α-cristobalite SiO$_{2}$(101) with a single-silanol surface concentration of 4.9 × 10¹⁴ cm⁻², reaction O-H* + GeMe4 → O-GeMe3* + CH4 (first ligand exchange), 1.63 nm² supercell by HSE06-D3(BJ)//r2SCAN+rVV10 -> calculated pre-reaction bandgap of the thin slab with surface states included 7.75 eV, energy of the slab's highest occupied state with respect to vacuum prior to reaction -9.20 eV, E$_{LUMO}$ − E$_{vac}$ of the slab before reaction -1.45 eV, calculated thin-slab E$_{g}$ at the TS including surface states 5.76 eV, calculated final-state band gap E$_{g}$ of the thin slab (with surface states, without any gas-phase product) 6.80 eV, vacuum-aligned highest occupied eigenvalue of the slab in the final state without any gas-phase product -7.91 eV
NH$_{2}$/NH-terminated β-Si$_{3}$N$_{4}$(0001) (6.0 NH$_{2}$/nm², 6.0 NH/nm²), etch step (*N)2(*NH)ZrF + H2O(g) → (*N)2ZrF(OH)···*NH2 (H2O adding across the Zr-N back bond (to *NH); Zr in place of the reacting Si atom; the site also has a dative bond to *NH), 1.50 nm² surface cell by HSE06-D3(BJ)//r2SCAN+rVV10 -> calculated pre-reaction bandgap of the thin slab with surface states 4.34 eV, energy of the highest occupied state of the initial slab, referenced to vacuum -5.15 eV, vacuum-aligned LUMO level of the starting slab -0.80 eV, calculated E$_{g}$ of the thin slab at the TS, surface states included 4.40 eV, calculated thin-slab band gap including surface states with the products adsorbed 4.40 eV
(100) silicon with a 2×1 dimer reconstruction and every dimer atom singly H-terminated, etch step (*Si)2(*SiH)SiH + HCl(g) → (*Si)(*SiH)SiHCl + *SiH (HCl breaking the Si-Si back bond; biaxially strained by -2%), 1.14 nm² surface cell by HSE06-D3(BJ)//r2SCAN+rVV10 (remark: its k-points omit Γ, so the gap may be too wide) -> calculated pre-reaction bandgap of the thin slab with surface states 2.11 eV, energy of the highest occupied state of the initial slab, referenced to vacuum -5.29 eV, vacuum-aligned LUMO level of the starting slab -3.18 eV, calculated electronic gap of the thin product slab (surface states included, no gas-phase products present) 2.11 eV, vacuum-aligned highest occupied level of the product slab, free of gaseous products -5.54 eV, E$_{LUMO}$ − E$_{vac}$ of the slab (after the step, any gaseous product desorbed) -3.43 eV